First-principles data

[DFT (LDA)] AlGaIn₂P₄Sn₈ (P-6m2, no. 187) (remark: doubtful: it includes the strain energy of another functional's geometry): energy of mixing from InAlSn4P2 and InGaSn4P2 in the P-6m2 structure = -0.269 meV/atom